{"compound": "PbSiC2", "space_group": "P3m1", "method": "HSE", "calculated VBM–CBM gap [eV]": 1.49}
{"compound": "NaSiB3", "space_group": "R-3m", "method": "DD-r²SCANH", "calculated VBM–CBM gap [eV]": 3.57}